Simulation summary

At the TASK level, ScLaOTe2 (space group P4/nmm, no. 129) shows a median of the optical transition energies of 4.523 eV.
According to LAK, Al4CO4 (space group Cmc2_1, no. 36) (under +2.25% shear between [010] and [100]) has a median of the optical transition energies of 10.08 eV.
At the HSE06+BSE level, tantalum oxide (Ta2O5) (space group C2/m, no. 12) (pressurized to 3 GPa) shows a median of the optical transition energies of 7.000 eV.
According to SOGGA, RuAg2O2F4 (space group C2/m) has a median of the optical transition energies of 1.744 eV.
According to DFT-PBEsol, ZnAg2SiS2Te2 (space group C2, no. 5) has a median of the optical transition energies of 4.083 eV.
According to MGGAC, PbBF5 (space group Pmn2_1, no. 31) has a median of the optical transition energies of 9.848 eV.
According to mBJ, AlGa2B2N5 (space group Imm2, no. 44) (under +5.4% shear between [010] and [001]) has a median of the optical transition energies of 10.53 eV.
According to DFT-r2SCAN, AgBC4N4 (space group P-43m, no. 215) (+1.6% (001) biaxial strain, out-of-plane dimension fixed) has a median of the optical transition energies of 8.179 eV, a strain energy per atom of 1.447 meV atom⁻¹ and a mean in-plane normal stress in the tension-positive convention of 1.110 GPa.
At the rMGGAC level, ZrSeTe (space group I2_12_12_1, no. 24) (+1% uniaxial deformation along [010]) shows a median of the optical transition energies of 4.223 eV.
At the G0W0+BSE level, SiC2N4 (space group Pn-3m, no. 224) (biaxial ε∥ = +2.4%, (111) plane) (remark: doubtful: the result may have an error that comes from the set-up or the analysis) shows a median of the optical transition energies of 8.091 eV.
At the DFT-r2SCAN level, AgYF4 (space group P4/mmm) (on the lattice of AgSbF4) shows a median of the optical transition energies of 11.98 eV.
At the G0W0+BSE level, rhombohedral BiBa2SbO6 shows a median of the optical transition energies of 7.403 eV.
According to TASK, In5BAs6 (space group Pm, no. 6) (biaxial ε∥ = +2%, (001) plane) has a median of the optical transition energies of 3.900 eV.
At the DFT-r2SCAN level, La2PbHfO6 (space group R3) (on the lattice of La2PbTiO6) shows a median of the optical transition energies of 7.802 eV.
At the HSE06+BSE level, Mg2HgCdTe4 (space group P3m1) shows a median of the optical transition energies of 3.904 eV.
According to DFT (LDA), β-GaSe (space group P63/mmc) has a median of the optical transition energies of 4.447 eV.